* aqueous-phase B–O cleavage of the borosilicate glass model B(OH)F–OSi(OH)$_{3}$ by the HF/H$_{3}$O⁺ combination, associative route in 1 M pre-associated etchant with 3 extra explicit solvent waters: ωB97M-V/C-PCM//B3LYP-D4 (remark: this method missed its lab check; the change with temperature is unreliable; rough, as its top isn't a saddle) per-bond log10 TST rate (rate in s⁻¹) for 1 M preassociated etchant at T = 80 °C 6.1
* *CH$_{3}$CH$_{2}$I → *C$_{2}$H$_{5}$ + *I on CH$_{2}$CHCHCH$_{2}$*-precovered Mo(110), 1.8 CH$_{2}$CHCHCH$_{2}$* nm⁻², slab area 1.12 × 10⁻¹⁴ cm² per cell: optB88-vdW//rev-vdW-DF2 (remark: the same calculation in rev-vdW-DF2 missed its lab check on clean surfaces' barriers; the layer has a lower arrangement that the search missed; any barrier to entering the layer is left out; the saddle is mainly another motion than the bond's breaking; further bonds break past the saddle) apparent activation barrier, referenced to the gas-phase reactant -1.13 eV